First-principles data

[r²SCAN] NiFeMn₂N [P4/mmm, tetragonal]: principal EFG component V_zz at the Ni site = -2.42 ×10²¹ V/m², Ni quadrupolar asymmetry parameter η_Q = 0.00, absolute value of eQV_zz/h at the nickel nucleus = 9.48 MHz, highest zero-field quadrupole resonance frequency of the Ni nuclei = 4.74 MHz, principal EFG component V_zz at the N site = 0.20 ×10²¹ V/m², N quadrupolar asymmetry parameter η_Q = 0.00
[r²SCAN] Ca₇Sr₆ [R-3m, rhombohedral]: bulk modulus (K) = 14.8 GPa